Simulation summary

1. HfZrO₄ (hafnium zirconate) [Pc, #7], nitrogen atom occupying an oxygen lattice site, on the O sublattice with 2 Hf and 1 Zr neighbours, average bond length 2.11 Å, total magnetization 1 μB for q = 0 and 0 μB for q = -1, in a metastable structure at q = -1: hybrid DFT (HSE06) (remark: one charge is never the lowest (negative U); the host also self-traps holes; such values missed their lab check) FWHM at 0 K of the luminescence from hole capture by a centre of charge -1 0.54 eV
2. monoclinic hafnium(IV) oxide, hydrogen in an interstitial position paired with an oxygen vacancy, at the O site with 3 Hf neighbors (average distance 2.08 Å), spin moment 0 μB in the +3 charge state and 1 μB in the +2 charge state: HISS (remark: one charge is never the lowest (negative U); the pair isn't bound at some charges; such values missed their lab check) emission linewidth at 0 K for electron capture by the +3 charge state 0.52 eV
3. cubic C (carbon) [Fd-3m, #227], hydrogen in an interstitial position paired with substitutional magnesium, net magnetization 2 μB (q = +1), 1 μB (q = 0): DD-r²SCAN (remark: such values missed their lab check) emission linewidth at 0 K for electron capture by the +1 charge state 0.28 eV, FWHM at 0 K of the luminescence from hole capture by a centre of charge 0 0.25 eV
4. wurtzite gallium mononitride [P6₃mc, #186], nitrogen vacancy paired with a magnesium atom occupying a gallium lattice site, net magnetization 0 μB (q = +2), 1 μB (q = +1): hybrid DFT (HSE06) (remark: one charge is never the lowest (negative U); such values missed their lab check) emission linewidth at 0 K for electron capture by the +2 charge state 0.42 eV
5. sinoite (disilicon dinitride oxide), manganese atom occupying a silicon lattice site, net magnetization 4 μB (q = -1), 5 μB (q = -2): DFT (r2SCAN) (remark: such values missed their lab check) emission linewidth at 0 K for electron capture by the -1 charge state 0.57 eV, FWHM at 0 K of the luminescence from hole capture by a centre of charge -2 0.56 eV
6. 3C-carborundum, vanadium atom occupying a silicon lattice site, net magnetization 0 μB (q = +1), 1 μB (q = 0): hybrid DFT (HSE06) (remark: such values missed their lab check) emission linewidth at 0 K for electron capture by the +1 charge state 0.43 eV, FWHM at 0 K of the luminescence from hole capture by a centre of charge 0 0.41 eV
7. β-gallium sesquioxide, calcium atom occupying a gallium lattice site, at the Ga site with 6 O neighbors (average distance 2.00 Å), spin moment 1 μB in the 0 charge state and 0 μB in the -1 charge state: HISS (remark: such values missed their lab check) emission linewidth at 0 K for electron capture by the 0 charge state 0.59 eV
8. h-BN [P63/mmc], N on B's site, net spin 0 μB at charge +2 and 1 μB at charge +1: DD-r²SCAN (remark: such values missed their lab check) emission linewidth at 0 K for electron capture by the +2 charge state 0.65 eV
9. zinc blende gallium monoarsenide [F-43m, #216], arsenic vacancy paired with a tin atom occupying a gallium lattice site, net magnetization 0 μB (q = +2), 1 μB (q = +1): HISS (remark: one charge is never the lowest (negative U); such values missed their lab check) FWHM at 0 K of the luminescence from hole capture by a centre of charge +1 0.14 eV
10. C-type yttrium sesquioxide, bismuth atom occupying an yttrium lattice site, Y site surrounded by 6 O atoms averaging 2.28 Å away, m_tot(q = -1) = 1 μB, m_tot(q = -2) = 0 μB, q = -2 not in its ground-state configuration: hybrid DFT (HSE06) (remark: one charge is never the lowest (negative U); the host also self-traps holes; such values missed their lab check) FWHM at 0 K of the luminescence from hole capture by a centre of charge -2 0.43 eV
11. tetragonal ZrSiO₄ (zirconium(IV) silicate) [I4₁/amd, #141], silicon vacancy, net magnetization 2 μB (q = 0), 1 μB (q = -1): DD-r²SCAN (remark: the same atoms are lower as another defect; such values missed their lab check) emission linewidth at 0 K for electron capture by the 0 charge state 0.67 eV, FWHM at 0 K of the luminescence from hole capture by a centre of charge -1 0.60 eV
12. zinc blende SiGe, oxygen in an interstitial position paired with a silicon vacancy, alloy with ordered site occupancy, spin-only moment 1 μ_B at charge state -1, 0 μ_B at charge state -2: DD-r²SCAN (remark: the same atoms are lower as another defect; such values missed their lab check) FWHM at 0 K of the luminescence from hole capture by a centre of charge -2 0.11 eV
13. zinc blende gallium monophosphide [F-43m, #216], antimony atom occupying a gallium lattice site, net magnetization 1 μB (q = +1), 0 μB (q = 0): DFT (r2SCAN) (remark: such values missed their lab check) emission linewidth at 0 K for electron capture by the +1 charge state 0.11 eV, FWHM at 0 K of the luminescence from hole capture by a centre of charge 0 0.15 eV
14. α-quartz silicon(IV) oxide, hydrogen in an interstitial position paired with a tin atom occupying a silicon lattice site, net magnetization 1 μB (q = 0), 0 μB (q = -1): DFT (r2SCAN) (remark: it has rearranged away from the named sites; such values missed their lab check) emission linewidth at 0 K for electron capture by the 0 charge state 0.51 eV
15. diamond-cubic germanium [Fd-3m, #227], substitutional nitrogen paired with substitutional carbon, net spin moment: 0 μB for charge -1, 1 μB for charge -2, metastable defect configuration for charge -1: hybrid DFT (HSE06) (remark: it has rearranged away from the named sites; one charge is never the lowest (negative U); depends on the cell's size; such values missed their lab check) emission linewidth at 0 K for electron capture by the -1 charge state 0.08 eV, FWHM at 0 K of the luminescence from hole capture by a centre of charge -2 0.05 eV
16. diamond cubic Si [Fd-3m], As on Si's site next to interstitial Cl, net spin 0 μB at charge +2 and 1 μB at charge +1: HISS (remark: one charge is never the lowest (negative U); the pair isn't bound at some charges; such values missed their lab check) emission linewidth at 0 K for electron capture by the +2 charge state 0.11 eV, FWHM at 0 K of the luminescence from hole capture by a centre of charge +1 0.21 eV